crystal; symmetry; case; theory; remark; result
Ca4GeTe5; I4/mmm; -; GGA-PBEsol; -; "n(193 nm) 1.507; extinction coefficient κ (λ = 193 nm) 2.031"
Nb₃HfO₆; R3̄, #148; La dopant on a Hf site, 1 out of 4; GGA-PBEsol; doubtful; "cell spin magnetic moment 0.453 μ_B; largest on-site spin moment 0.026 μ_B"
Ag₄Y₃Mg; P4/mmm, #123; neutral Ag vacancy defect, 32-atom supercell; LDA; -; DOS within ~0.4 eV of E_F 0.794 states/eV per atom
Pd3NiZn2; Cmmm; (010) surface, 12.7 Å film; GGA-PBEsol; -; electron work function 4.88 eV